DFT results

3C-SiC (F-43m) with Zn on 6.25% of the C sites (3.0×10²¹ cm⁻³), periodic array of neutral dopants, at the undoped r2SCAN lattice, no spin-orbit coupling by HSE06 on r2SCAN geometries (remark: not checked against measurements; the valence band edge is ill-defined) => computed mean energy of the minority-spin Zn p level in the gap (above the valence band edge) 2.23 eV, computed bottom of the minority-spin Zn p level in the gap (above the valence band edge) 2.21 eV, computed top of the minority-spin Zn p level in the gap (above the valence band edge) 2.26 eV, filling of the minority-spin Zn p level in the gap 17 %, share on Zn of the minority-spin Zn p level in the gap 28 %